Calculated properties

Q: What does DFT (PBEsol) give for YSc2GaN4 (Cm)?
A: The average volume per atom is 11.7 Å³/atom.